{"compound": "Cu₇MgP₈N₁₆", "space_group": "I-4", "system": "non-spin-polarized", "method": "B3LYP", "ΔEf [eV/atom]": -0.13}
{"compound": "Ti₈O₁₃", "space_group": "R-3", "method": "r2SCANh", "ΔEf [eV/atom]": -3.21}
{"compound": "Sn₃As₂Te₂S₄", "space_group": "R-3m", "method": "r2SCAN+rVV10", "ΔEf [eV/atom]": -0.25}
{"compound": "Zn₁₆Hf₇VO₃₂", "space_group": "C2/m", "method": "r2SCANh", "ΔEf [eV/atom]": -2.46}
{"compound": "Fe₃Pd₄", "space_group": "I4/mmm", "method": "r²SCAN", "ΔEf [eV/atom]": -0.13}
{"compound": "TiNbC", "space_group": "P3m1", "method": "r²SCAN", "ΔEf [eV/atom]": -0.63}
{"compound": "La3Pt4Zn7", "space_group": "Immm", "method": "r²SCAN", "ΔEf [eV/atom]": -0.76}
{"compound": "Hg₂₇S₂₆Br", "space_group": "F-43m", "method": "HSE06", "ΔEf [eV/atom]": -0.25}
{"compound": "Sc4Ga2O", "space_group": "I4/mmm", "method": "r2SCAN+rVV10", "ΔEf [eV/atom]": -1.37}
{"compound": "Ba4Cu", "space_group": "C2/m", "method": "r2SCAN+rVV10", "ΔEf [eV/atom]": 0.02}
{"compound": "Zn₁₆Hf₇OsO₃₂", "space_group": "C2/m", "method": "r2SCANh", "ΔEf [eV/atom]": -2.37}
{"compound": "AgSb₂Te₃Cl", "space_group": "P2₁/m", "method": "r2SCAN+rVV10", "ΔEf [eV/atom]": -0.28}
{"compound": "AcAlO3", "space_group": "Pm-3m", "method": "r²SCAN", "ΔEf [eV/atom]": -3.60}
{"compound": "Mo3Rh", "space_group": "Pm-3n", "system": "no spin", "method": "r²SCAN", "ΔEf [eV/atom]": 0.01}
{"compound": "Ti₄MoGe₃", "space_group": "P6₃22", "method": "r²SCAN", "ΔEf [eV/atom]": -0.67}
{"compound": "CdSb-type ZnAs", "method": "r2SCAN+rVV10", "ΔEf [eV/atom]": -0.19}
{"compound": "Co₃₂Ge₈Si₂₄B", "space_group": "Cm", "system": "non-spin-polarized", "method": "r²SCAN", "ΔEf [eV/atom]": -0.28}
{"compound": "HfTa₂N₄", "space_group": "C2/m", "method": "r²SCAN", "ΔEf [eV/atom]": -1.45}
{"compound": "CaFe(CO₃)₂", "space_group": "P-1", "method": "r2SCAN+U", "ΔEf [eV/atom]": -2.06}
{"compound": "face-centered cubic Ir", "method": "r²SCAN", "ΔEf [eV/atom]": 0.00}
{"compound": "C₄O₈N₈Cl₄", "space_group": "P2₁/c", "method": "r2SCAN+rVV10", "ΔEf [eV/atom]": 0.08}
{"compound": "Sc4Rh7Ge6", "space_group": "Im-3m", "method": "r²SCAN", "ΔEf [eV/atom]": -0.98}
{"compound": "TaNiTe₅", "space_group": "Cmcm", "method": "r2SCAN+rVV10", "ΔEf [eV/atom]": -0.33}
{"compound": "Ag2HgGeSe2S2", "space_group": "P1", "method": "r2SCAN+rVV10", "ΔEf [eV/atom]": -0.26}
{"compound": "CsK₂CrO₄", "space_group": "I-42m", "method": "r2SCAN+U", "ΔEf [eV/atom]": -1.97}
{"compound": "V₁₁Cr₄", "space_group": "P4₂/mnm", "method": "r²SCAN", "ΔEf [eV/atom]": 0.09}
{"compound": "Ni₁₆Ti₇MoO₃₂", "space_group": "P-43m", "method": "HSE06", "ΔEf [eV/atom]": -2.15}
{"compound": "BaSrSiS₄", "space_group": "Pnma", "method": "HSE06", "ΔEf [eV/atom]": -1.75}
{"compound": "GeSiTe₃", "space_group": "P2₁/c", "method": "r2SCAN+rVV10", "ΔEf [eV/atom]": -0.02}
{"compound": "SrCO", "space_group": "I4mm", "method": "r²SCAN", "ΔEf [eV/atom]": -0.86}
{"compound": "monoclinic Nb₆C₅", "space_group": "C2/m", "method": "r²SCAN", "ΔEf [eV/atom]": -0.70}
{"compound": "ZrTiAl", "space_group": "P6₃/mmc", "method": "r²SCAN", "ΔEf [eV/atom]": -0.36}